{"compound": "rutile TiO2", "space_group": "P42/mnm", "system": "(110) surface, 6.4 Å film", "method": "MACE-MPA-0+D3(BJ) (machine-learned potential)", "surface formation energy [J m-2]": 0.62, "measured": "TiO2 (rutile, P42/mnm): mean surface energy = 2.2 J/m² (surface enthalpy)"}